Computed values

3C-SiC:Te (F-43m, 1.56% of C sites, [Te] = 7.6×10²⁰ cm⁻³) (periodic array of neutral dopants, at the undoped r2SCAN lattice, no spin-orbit coupling) was studied in LAK on r²SCAN geometries (remark: not checked against measurements), where its EF − EC (rigid-band approximation, undoped host at the same electron concentration) equals 0.627 eV and its rigid-band density of states at the Fermi level of the undoped host at the same electron concentration equals 4e+21 per eV per cm³.
the gas-phase dissociative ionization e⁻ + V(O)Me → VO⁺ + CH3 + 2 e⁻ was studied in ωB97M-V//ωB97X-D3(BJ) (remark: not checked against measurements), where its thermochemical onset at 0 K equals 9.61 eV.
An O atom (neighbours Zn at 2.02 Å (which has 4 O), In at 2.15 Å (5 O), In at 2.15 Å (6 O), In at 2.17 Å (5 O)) in amorphous indium gallium zinc oxide with an atomic ratio of In:Ga:Zn = 1:1:2 (defect-free, quenched sample 2, 1 eV broadening, energy scale calibrated to ZnO's measured peak) was studied in LAK with a full core hole on r²SCAN geometries (remark: such values missed their lab check; a learned potential made the glass), where its oxygen K-edge photoabsorption onset (defined by σ reaching 0.25 Mb) equals 531.79 eV, its normalized first moment of the O K-edge XAS spectrum over 528–548 eV equals 538.41 eV, its O K-edge XANES peak energy (peak 1 of 3) equals 533.4 eV, its absorption peak position E_peak at the O K edge (peak 2 of 3) equals 536.8 eV and its oxygen K-edge NEXAFS peak position (3rd peak out of 3) equals 539.0 eV.
a perovskite cell of 8 SrTiO₃ units with co-substitution of 6 Sr by La and 6 Ti by Al (one quasi-random cell, stress-free, space group Ama2, pseudocubic axes a ≤ b ≤ c, single domain at 0 K and fixed strain) was studied in GGA-PBEsol (remark: the same calculation in r2SCAN+rVV10 missed its lab check; omits the quantum motion that keeps real SrTiO3 non-polar), where its smallest principal value of the zero-frequency dielectric tensor equals 29.1, its second-largest principal static dielectric constant equals 31.0 and its maximum principal static relative permittivity equals 37.1.
Within a mean-field microkinetic model on optB88-vdW//rev-vdW-DF2 (worse than guessing on published processes), NiSi₂-on-NiSi₂(111) thermal ALD (Si-terminated starting surface, Ni(PF₃)₄ pulse then SiH₃CH₃ pulse) (doses: 10 Pa for 2 s then 100 Pa for 10 s, with 5 s purges) (remark: this model missed its lab check; saturation is unsure, as dense layers rebuild the surface; no growth of NiSi2, with solid SiC favoured; that may be false, as this functional puts deposition too far uphill; not yet steady) is found to have a net per-cycle Ni growth at 200 °C of 0.00 atoms/nm² and a net per-cycle Si growth at 200 °C of 0.00 atoms/nm².
Within PBEsol (partly with r²SCAN force constants) + T-matrix and Boltzmann transport, C on Sb's site in zinc-blende GaSb (space group F-43m) (charge -1, no free-carrier scattering, 1e20 defects/cm³) (remark: the same calculation in r2SCAN missed its lab check on dopants that give free carriers; the host's gap nearly or wholly closes in this functional) is found to have a phonon thermal conductivity at 300 K with the defect's mass mismatch but unchanged force constants of 22.4 W m-1 K-1.
The reaction Si-C + H2 → Si-H + H-C of one molecule with one Si-C bond in a-SiC:H with 42 at.% H (modeled as Si₄₀C₄₄H₆₀) (at one 1.88 Å bond picked as typical, with the attacked Si bonded to 1 H and 3 C, and the leaving C to 2 H and 2 Si at angles of 108°, 111° and 112° to the bond, with the molecule beside it, before it reacts) was studied in r²SCAN+rVV10 (remark: the glass is a bond-switching model), where its Bader charge on the attacked Si atom equals 2.72 e, its AIM charge on the departing carbon atom equals -1.44 e, its Bader charge of the molecule's attacking hydrogen equals -0.02 e and its q_Bader(transferred H) equals 0.00 e.
Within ωB97X-D3(BJ), gaseous ZnCl(OAc)⁺ (doublet, rearranged, cation of: (acetato)chlorozinc) is found to have a Zn–Cl distance of 2.045 Å and a shortest Zn–O interatomic distance of 1.875 Å.